Computed values

AlBe4Co(111) surface [No. 216] (spin-unpolarized) was studied in r2SCAN meta-GGA (remark: may be polar), where its E_surf equals 2.47 J m⁻².
The (111) surface of NaAlSi2C3 [P42/mmc] was studied in r2SCAN meta-GGA, where its E_surf equals 1.01 J m⁻².
Within r2SCAN meta-GGA, V3Al2Na3O12(100) surface [No. 230] (remark: may be polar) is found to have an E_surf of 1.01 J m⁻².
La3BC2O(010) surface [No. 63] was studied in r2SCAN meta-GGA, where its E_surf equals 0.83 J m⁻².
Within r2SCAN meta-GGA, Pt3W(201) surface [No. 8] is found to have an E_surf of 2.46 J m⁻².
Within r2SCAN+D4, the (01-11) surface of Au5Bi2Sb4 [P-3m1] is found to have an E_surf of 0.57 J m⁻².
Zr2YN3(10-12) surface [No. 164] was studied in r2SCAN meta-GGA, where its E_surf equals 1.45 J m⁻².
Al4Ga3SbAs4P2(100) surface [No. 44] was studied in r2SCAN meta-GGA, where its E_surf equals 0.77 J m⁻².
Within r2SCAN meta-GGA, the (201) surface of Hf2V2O9 [Cmce] is found to have an E_surf of 0.63 J m⁻².
The (100) surface of Ba5Ga2 [Ibam] was studied in r2SCAN+rVV10, where its E_surf equals 0.54 J m⁻².
Within r2SCAN+rVV10, CuAu-ordered copper gallium disulfide(113) surface is found to have an E_surf of 0.77 J m⁻².
Within r2SCAN+rVV10, rubidium tetrathiomolybdate(111) surface [No. 62] is found to have an E_surf of 0.27 J m⁻².
TaAgRb2O4(210) surface [No. 123] was studied in r2SCAN meta-GGA, where its E_surf equals 0.58 J m⁻².
Within r2SCAN+rVV10, the (105) surface of CsLiCdSe2 [I-4m2] is found to have an E_surf of 0.45 J m⁻².
Within r2SCAN meta-GGA, W2KO6(010) surface [No. 65] is found to have an E_surf of 0.20 J m⁻².
Al2CuPN4(112) surface [No. 82] was studied in r2SCAN meta-GGA (remark: may be polar), where its E_surf equals 2.60 J m⁻².